DFT results

According to r2SCAN ΔSCF on r2SCAN+rVV10 geometries, a surface Cu atom (bonded to H and 9 Cu, and to Si of the adsorbate; 0.1 Å above the adsorbate-free surface's top heavy atom) beside reacted SiH3(OH) (split into H3OSi (on Cu) and H (on Cu)) on clean Cu(111) surface (adsorption density 1.14 nm⁻²) (remark: its lab check passed, but had no case like this; other products may be lower) has a Cu 2p3/2 core-level binding energy relative to EF (calibrated against one experimental peak) of 932.99 eV, an EB(Cu 2p3/2) − EB(substrate Cu 2p3/2) of 0.19 eV, a Cu 2p3/2 XPS shift due to initial-state effects, measured from the substrate's own peak of 0.29 eV and a final-state contribution to the Cu 2p3/2 core-level shift relative to the substrate peak of -0.10 eV.